DFT results

| formula | system | functional | remark | result |
|---|---|---|---|---|
| Si40C44H60 model of a-SiC:H at 42 at% H | reaction Si-Si + H2S → Si-SH + H-Si of one molecule with one Si-Si bond, activated complex, typical 2.47 Å Si–Si bond, attacked Si bonded to 3 C and 1 Si, the Si that leaves bonded to 3 C and 1 Si at 101°, 110° and 119° to the bond | r2SCAN+rVV10 | the glass is a bond-switching model | Bader charge on Si at the site of attack 2.40 e; Bader charge of the leaving silicon 2.04 e; QTAIM charge of the molecule's S atom -0.24 e; atoms-in-molecules (AIM) net charge of the transferred hydrogen -0.20 e |
| amorphous phase of Y2Si2O7 | reaction Si-O + NH3 → Si-NH2 + H-O of one molecule with one Si-O bond, activated complex, typical bond of 1.64 Å, Si bonded to 4 O, leaving O to 1 Si and 2 Y at 121° and 128° to it | r2SCAN+rVV10 | a learned potential made the glass; other bonds change too; the highest of 4 saddles; the H passes by way of another atom; a higher saddle may lie on the way | Bader charge on Si at the site of attack 3.15 e; Bader charge of the leaving oxygen -1.40 e; QTAIM charge of the molecule's N atom -1.63 e; atoms-in-molecules (AIM) net charge of the transferred hydrogen 0.64 e |
| amorphous Si36O75H6 cell representing SiO2 with one OH per six silicon atoms | reaction Si-OH + HBr → Si-Br + H2O of one molecule with one Si-OH bond, at one 1.61 Å bond picked as typical, with the attacked Si bonded to 4 O, and the leaving O to 1 H and 1 Si at an angle of 120° to the bond, before the molecule comes | r2SCAN+rVV10 | the glass is a bond-switching model | Bader charge on Si at the site of attack 3.26 e; Bader charge of the leaving oxygen -1.46 e |
| hydrogenated amorphous silicon, with 10% H (modelled as H12Si108) | reaction Si-H + HBr → Si-Br + H2 of one molecule with one Si-H bond, at one 1.5 Å bond picked as typical, with the attacked Si bonded to H at 1.50, Si at 2.38, Si at 2.39 and Si at 2.41 Å, and the leaving H to 1 Si, in the product | r2SCAN+rVV10 | a learned potential made the glass | Bader charge on Si at the site of attack 0.31 e; QTAIM charge of the molecule's Br atom -0.66 e |
| silicon-rich hydrogenated amorphous silicon nitride (SiN:H) with 13% H (modelled as Si52N56H16) | reaction Si-H + H2 → Si-H + H2 of one molecule with one Si-H bond, at one 1.48 Å bond picked as typical, with the attacked Si bonded to 1 H and 3 N, and the leaving H to 1 Si, in the product | r2SCAN+rVV10 | the glass is a bond-switching model | Bader charge on Si at the site of attack 2.99 e; Bader effective charge of the attacking H atom from the molecule -0.67 e |
| a-SiO_x with x = 1.5 (simulation cell: Si44O66) | reaction Si-O + H2 → Si-H + H-O of one molecule with one Si-O bond, at one 1.62 Å bond picked as typical, with the attacked Si bonded to 3 O and 1 Si, and the leaving O to 2 Si at an angle of 148° to the bond, in the product | r2SCAN+rVV10 | the glass is a bond-switching model | Bader charge on Si at the site of attack 2.49 e; Bader charge of the leaving oxygen -1.46 e; Bader effective charge of the attacking H atom from the molecule -0.64 e; atoms-in-molecules (AIM) net charge of the transferred hydrogen 0.65 e |
| hydrogenated amorphous SiCN with 21 atomic percent hydrogen (simulated as Si46N32C26H28) | reaction Si-N + H2 → Si-H + H-N of one molecule with one Si-N bond, in the pristine host without the molecule, for one 1.79 Å bond chosen as representative, with 4 N around the target Si and 3 Si around the leaving N, at 115° and 124° to the bond | r2SCAN+rVV10 | the glass is a bond-switching model | Bader charge on Si at the site of attack 3.02 e; Bader charge of the leaving nitrogen -2.30 e |
| porous low-k organosilicate glass (SiCOH) with two methyl groups per three Si atoms (simulated as Si27C18O45H54) | reaction Si-CH3 + H2S → Si-SH + CH4 of one molecule with one Si-CH3 bond, at one 1.84 Å bond picked as typical, with the attacked Si bonded to O at 1.62, O at 1.62, O at 1.64 and C at 1.84 Å, and the leaving C to H at 1.09, H at 1.09, H at 1.09 and Si at 1.84 Å at angles of 111°, 111° and 111° to the bond, before the molecule comes | r2SCAN+rVV10 | the glass is a bond-switching model | Bader charge on Si at the site of attack 3.16 e; Bader charge of the leaving carbon -0.76 e |
| amorphous phase of CaMgSi2O6 | reaction Si-O + NH3 → Si-NH2 + H-O of one molecule with one Si-O bond, at one 1.65 Å bond picked for a low product, with the attacked Si bonded to 4 O, and the leaving O to 1 Si and 2 Mg at angles of 113° and 125° to the bond, in the product | r2SCAN+rVV10 | a learned potential made the glass; other bonds change too | Bader charge on Si at the site of attack 3.20 e; Bader charge of the leaving oxygen -1.44 e; QTAIM charge of the molecule's N atom -1.68 e; atoms-in-molecules (AIM) net charge of the transferred hydrogen 0.61 e |
| OSG network (SiCOH) of composition Si22C22O33H66 with as many CH3 groups as silicon atoms | reaction Si-CH3 + H2S → Si-SH + CH4 of one molecule with one Si-CH3 bond, at one 1.84 Å bond picked as typical, with the attacked Si bonded to O at 1.62, O at 1.63, O at 1.63 and C at 1.84 Å, and the leaving C to 3 H and 1 Si at angles of 111°, 111° and 111° to the bond, at the transition state | r2SCAN+rVV10 | the glass is a bond-switching model | Bader charge on Si at the site of attack 3.14 e; Bader charge of the leaving carbon -0.53 e; QTAIM charge of the molecule's S atom -0.46 e; atoms-in-molecules (AIM) net charge of the transferred hydrogen 0.11 e |
| amorphous phase of Al2SiO5 | reaction Si-O + HCl → Si-Cl + H-O of one molecule with one Si-O bond, at one 1.61 Å bond picked for a low product, with the attacked Si bonded to 4 O, and the leaving O to 1 Si and 1 Al at an angle of 113° to the bond, before the molecule comes | r2SCAN+rVV10 | a learned potential made the glass | Bader charge on Si at the site of attack 3.22 e; Bader charge of the leaving oxygen -1.62 e |
| amorphous phase of HfSiO4 | reaction Si-O + HBr → Si-Br + H-O of one molecule with one Si-O bond, at one 1.6 Å bond picked for a low transition state and for a low product, with the attacked Si bonded to 4 O, and the leaving O to 2 Si at an angle of 130° to the bond, in the product | r2SCAN+rVV10 | a learned potential made the glass; the attacked bond doesn't fully break | Bader charge on Si at the site of attack 3.15 e; Bader charge of the leaving oxygen -1.53 e; QTAIM charge of the molecule's Br atom -0.69 e; atoms-in-molecules (AIM) net charge of the transferred hydrogen 0.66 e |